DFT results

* Ga2PAs (P-4m2): DFT (r2SCAN) harmonic average of the effective mass of holes over crystal directions 0.178 m_e